Compound  Symmetry  Case  Method  Remark  Result
rocksalt zirconium(III) nitride  -  indium incorporated on the zirconium sublattice, substitution level 1/16  r²SCAN  -  a-axis lattice constant 4.593 Å; doped-site bond distance d_avg, averaged over the 6 nearest neighbours 2.294 Å; relative change in mean atomic volume 0.461 %
Al9Pd2Ba  P6/mmm  -  r²SCAN  -  a-axis lattice constant 8.136 Å; lattice constant c 4.071 Å
Bi2AuAs  R3m  -  r²SCAN  -  a-axis lattice constant 4.049 Å; lattice constant c 22.26 Å
W3NbSe5Te3  P1  sulfur incorporated on the selenium sublattice (site 5 of 5), substitution level 1/10  r²SCAN+rVV10  -  a-axis lattice constant 3.419 Å; length of lattice vector b 5.926 Å; lattice constant c 13.87 Å; doped-site bond distance d_avg, averaged over the 3 nearest neighbours 2.434 Å; relative change in mean atomic volume -0.658 %
ZnTi3  Pm-3m  -  r²SCAN  -  a-axis lattice constant 4.002 Å; theoretical density 5.413 g/cm³; ⟨dNN⟩ 2.830 Å; mean Zn–neighbor distance (12 nearest neighbors) 2.830 Å
HfZr3S7Se  P3m1  -  r²SCAN+D3(BJ)  -  a-axis lattice constant 3.671 Å; lattice constant c 23.55 Å
ZrHfCr2N4  R3m  -  PBEsol  -  a-axis lattice constant 3.111 Å; lattice constant c 57.38 Å
Ru2Cl5Br  Amm2  selenium incorporated on the chlorine sublattice (site 1 of 3), substitution level 1/20  r²SCAN+D3(BJ)  -  a-axis lattice constant 5.661 Å; length of lattice vector b 10.55 Å; lattice constant c 6.211 Å; doped-site bond distance d_avg, averaged over the 2 nearest neighbours 2.333 Å; relative change in mean atomic volume -0.051 %
In5P2AsSb2  Cm  O substituting for P, 1 in 6  r²SCAN  -  a-axis lattice constant 7.500 Å; length of lattice vector b 21.81 Å; lattice constant c 4.370 Å; doped-site bond distance d_avg, averaged over the 4 nearest neighbours 2.313 Å; relative change in mean atomic volume -2.469 %
InZnSr3  Cmcm  -  PBEsol  -  a-axis lattice constant 5.645 Å; length of lattice vector b 21.65 Å; lattice constant c 5.638 Å; theoretical density 4.271 g/cm³; ⟨dNN⟩ 3.368 Å; minimum interatomic distance 3.350 Å
InNa3Cl6  R-3  -  HSE06  -  a-axis lattice constant 7.052 Å; lattice constant c 17.92 Å
NpS2  P4/nmm  arsenic incorporated on the sulfur sublattice (8-fold site), substitution level 1/16  PBEsol  -  a-axis lattice constant 3.851 Å; lattice constant c 7.539 Å; doped-site bond distance d_avg, averaged over the 8 nearest neighbours 2.709 Å; relative change in mean atomic volume 0.831 %
CuAg7  Cmmm  -  r²SCAN  -  a-axis lattice constant 7.817 Å; length of lattice vector b 11.71 Å; lattice constant c 2.900 Å; theoretical density 10.24 g/cm³; ⟨dNN⟩ 2.770 Å; minimum interatomic distance 2.732 Å
MnCu3Te4  P-43m  -  PBEsol  -  a-axis lattice constant 5.738 Å
RhBaO6I  P312  -  r²SCAN  -  a-axis lattice constant 5.233 Å; lattice constant c 5.788 Å
ilmenite nickel titanium trioxide  -  potassium incorporated on the titanium sublattice, substitution level 1/8  r²SCAN  not the ground state  a-axis lattice constant 5.075 Å; lattice constant c 13.64 Å; doped-site bond distance d_avg, averaged over the 6 nearest neighbours 2.477 Å; relative change in mean atomic volume 1.388 %
MoTa2Ti  Immm  tin incorporated on the tantalum sublattice, substitution level 1/18  r²SCAN  -  a-axis lattice constant 3.251 Å; length of lattice vector b 4.625 Å; lattice constant c 9.148 Å; doped-site bond distance d_avg, averaged over the 14 nearest neighbours 3.042 Å; relative change in mean atomic volume 0.506 %
MnCuNaSe2  Cm  zinc incorporated on the copper sublattice, substitution level 1/6  r²SCAN  -  a-axis lattice constant 7.105 Å; length of lattice vector b 4.102 Å; lattice constant c 7.156 Å; doped-site bond distance d_avg, averaged over the 7 nearest neighbours 2.758 Å; relative change in mean atomic volume 0.448 %
In5Ag2Ca  Immm  lithium incorporated on the silver sublattice, substitution level 1/6  r²SCAN  -  a-axis lattice constant 4.346 Å; length of lattice vector b 8.201 Å; lattice constant c 10.95 Å; doped-site bond distance d_avg, averaged over the 9 nearest neighbours 2.995 Å; relative change in mean atomic volume -0.217 %
HfK2H6  P-62m  -  r²SCAN  -  a-axis lattice constant 6.311 Å; lattice constant c 3.251 Å; theoretical density 3.891 g/cm³; ⟨dNN⟩ 2.134 Å; mean shortest distance from H to any other atom 1.996 Å
D019 Fe3Sn  P63/mmc  Mg substituting for Fe, 1 in 18  r²SCAN  -  a-axis lattice constant 5.532 Å; lattice constant c 4.363 Å; doped-site bond distance d_avg, averaged over the 12 nearest neighbours 2.766 Å; relative change in mean atomic volume 2.192 %
ScIn5CN5  P1  far pair  r²SCAN  -  a-axis lattice constant 6.719 Å; length of lattice vector b 6.719 Å; lattice constant c 9.482 Å; shortest C–C distance 5.019 Å
Ru2B3  P63/mmc  silver incorporated on the ruthenium sublattice, substitution level 1/16  r²SCAN  -  a-axis lattice constant 2.924 Å; lattice constant c 12.80 Å; doped-site bond distance d_avg, averaged over the 7 nearest neighbours 2.279 Å; relative change in mean atomic volume 1.247 %
MgRa2Sb2  Ibam  -  HSE06  -  a-axis lattice constant 7.609 Å; length of lattice vector b 14.70 Å; lattice constant c 7.200 Å
polar orthorhombic zirconium(IV) oxide  -  calcium incorporated on the zirconium sublattice, 12.5% Ca-doped  r²SCAN  -  a-axis lattice constant 5.226 Å; length of lattice vector b 5.190 Å; lattice constant c 5.204 Å; doped-site bond distance d_avg, averaged over the 7 nearest neighbours 2.373 Å; relative change in mean atomic volume 3.237 %
MnCO3  P2/c  -  r²SCAN  not the ground state  a-axis lattice constant 3.807 Å; length of lattice vector b 4.782 Å; lattice constant c 6.083 Å
Ca5Bi3O12  P-62m  -  r²SCAN  -  a-axis lattice constant 9.694 Å; lattice constant c 3.401 Å
Ag4LaMg8  I4/mmm  lead incorporated on the silver sublattice, 12.5% Pb-doped  r²SCAN  -  a-axis lattice constant 9.960 Å; lattice constant c 5.681 Å; doped-site bond distance d_avg, averaged over the 10 nearest neighbours 3.037 Å; relative change in mean atomic volume 2.378 %
Sn5S6Se4  P-3m1  -  r²SCAN+D3(BJ)  -  a-axis lattice constant 3.727 Å; lattice constant c 30.30 Å
SrIrNi  Imma  Fe substituting for Ir, 1 in 12  r²SCAN  -  a-axis lattice constant 5.264 Å; length of lattice vector b 5.392 Å; lattice constant c 7.546 Å; doped-site bond distance d_avg, averaged over the 6 nearest neighbours 2.639 Å; relative change in mean atomic volume 0.261 %
CuIn2PSe2  I-4m2  -  r²SCAN  -  a-axis lattice constant 4.150 Å; lattice constant c 17.41 Å; theoretical density 5.341 g/cm³; ⟨dNN⟩ 2.489 Å; minimum interatomic distance 2.429 Å
Zn3Hf3N  Fd-3m  niobium incorporated on the hafnium sublattice, substitution level 1/12  r²SCAN  -  a-axis lattice constant 11.92 Å; doped-site bond distance d_avg, averaged over the 2 nearest neighbours 2.205 Å; relative change in mean atomic volume -0.509 %